Simulation summary

- ordered InAs0.5Sb0.5 in P4/nmm, starting from the Pmmn structure: TPSS (remark: doubtful) density of states within about 0.2 eV of the Fermi level 0.342 states/eV per atom
- H10N2Si5Te2 in C2/c, external pressure of 6 GPa: rVV10 volume 12.1 Å³/atom
- Ba2SrIrO6 in Fm-3m: r2SCAN meta-GGA lattice constant a 8.592 Å, density 6.813 g/cm³, mean distance to the nearest neighbour 2.197 Å
- GeHKO2 in Cmcm: vdW-DF-cx volume 16.3 Å³/atom
- ordered Si0.375Ge0.625 in R3m, -1.5% (0001) biaxial strain: HSE06 hybrid DFT volume 21.2 Å³/atom
- Al3Pt2 in P6_3/mmc: M06-SX calculated band gap 0.00 eV
- ordered Cu2Zn0.5Cd0.5SnS4 in C2, +1% (001) biaxial strain: HSEsol calculated smallest direct gap 1.243 eV
- Al3NbRu4 in Cmmm, +1.6% (100) biaxial strain: HSE06 hybrid DFT density of states within about 0.2 eV of the Fermi level 0.260 states/eV per atom, energy relative to the unstrained cell 10.66 meV/atom, mean in-plane stress, positive in tension 7.524 GPa